DFT results

At the r2SCAN+rVV10 level, the band of the wag of CH2 bonded to C and O (the higher in wavenumber of 2 such; one mode per cell) at the reacting site after the step O-HfCl3* + glycol → O-HfCl2(OCH2CH2OH)* + HCl (earlier: HfCl4 binds at O-H and loses Cl as HCl) on α-cristobalite SiO₂(101) with a single-silanol density of 4.9 nm⁻² (1.6 nm² cell) (remark: not checked against measurements; the product may have lower forms) shows an infrared band strength per cell for out-of-plane polarisation of 1.0 km/mol.